Calculated properties

crystal  space group  case  theory  calculated energy gap [eV]  observed
Cu3Au3In2  Pmmm  -  PBEsol  0.00  -
MgLaCuAsP  Cm  -  r2SCAN  0.69  -
BaGa4O7  P6_3/m  -  HSE06  4.90  -
PdAgO2  P2/m  -  LDA  0.00  -
(11-20)-oriented ordered In0.6Ga0.4P0.8Sb0.2 surface  R3m  d_slab = 8.2 Å  PBEsol  1.05  -
(1 0 0)-oriented Ta2Nb surface  I4/mmm  d_slab = 11.5 Å  HSE06  0.00  -
(0 0 1)-oriented Sr2Pd2In3 surface  C2/m  d_slab = 7.0 Å  HSE06  0.00  -
(10-10)-oriented Fe3Sn surface  P6_3/mmc  d_slab = 13.9 Å  HSE06  0.00  -
(11-20)-oriented ZnAl4As4Se surface  R3m  d_slab = 4.0 Å  HSE06  2.72  -
BeZn3Te2S2  Cmm2  -  DD-RSH-CAM  2.29  -
ordered In0.2Al0.8P0.8As0.2  Imm2  -  HSEsol+SOC  1.82  -
(1 1 0)-oriented Cs2TlMnCl6 surface  Fm-3m  d_slab = 11.2 Å  HSE06  0.00  -
(10-10)-oriented Au2Cu surface  P-62m  d_slab = 13.0 Å  HSE06  0.00  -
(10-11)-oriented CoCu surface  R-3m  d_slab = 4.3 Å  PBEsol  0.00  -
NbMo2SSe5  Cm  two-dimensional crystal, 1 layer thick  HSE06+D3(BJ)  0.00  -
Ti2NAs  R3m  -  HSE06  0.00  -
Au5CuBi4  I4  (110) surface, 18.2 Å film  HISS  0.00  -
NbSiSe  P4/nmm  sheet, 2 layers  HSE06+D3(BJ)  0.00  -
In3Se4  Fd-3m  -  HSE06  0.00  In3Se4 (phase not stated): optical gap 0.55 eV (approximate, self-doped n-type)
CdAl4As2P2S  Pm  -  r2SCAN0  3.04  -
(1 1 0)-oriented RhAuGa3 surface  C2/m  d_slab = 13.1 Å  HSE06  0.00  -
LaRhGe  P63/mmc  (11-20) surface, 4.2 Å film  HSE06  0.00  -
(1 0 1)-oriented Nb5AlSn2 surface  I4/mcm  d_slab = 6.9 Å  HISS  0.00  -
CaLa2HfO6  P2_1/c  -  HSE06  6.41  -